Simulation summary

DFT-HSE06 predicts that interstitial sulfur embedded within a suspended 2H-phase WS2 monolayer subjected to 2% equibiaxial tension (remark: the same atoms are lower as another defect; not checked against measurements) has a formation energy of the neutral defect relative to α-S of 5.88 eV, an E_f (q = 0, W-rich) of 7.23 eV and an E_f (q = 0, S-rich) of 5.88 eV.
r²SCAN+rVV10 gives W-substitutional Ga in freestanding ML 2H-WSe2 (remark: not checked against measurements) a formation energy when neutral (from solid Ga and bcc W) of 3.60 eV.